Computed values

compound & case & method & remark & seg. energy w.r.t. mid-film (negative means favorable) [eV per La] \\
\hline
substrate-free Hf0.5Zr0.5O2 film 6 cation layers thick, cut parallel to the (-111) plane of the monoclinic P21/c crystal & Hf and Zr in alternate planes, bare, doped with 2 La for Hf and 1 O vacancy per 44 Å² cell, dopants in the second cation layer & LDA on r2SCAN+rVV10 geometries & the same calculation in r2SCAN+rVV10 missed its lab check; includes a move of the O vacancy to the surface & -0.465 \\
unsupported (001) nanosheet comprising 6 cationic layers of orthorhombic Pca21-HfO2 & polar axis c, 1×2 cell, with 2 × (OH⁻ added on the positive face and H⁺ added on the negative face), doped with 1 La for Hf and 1 F for O per 52 Å² cell, dopants in the outermost cation layer at the polarization's negative face & r2SCAN+rVV10 & this method missed its lab check & -2.103 \\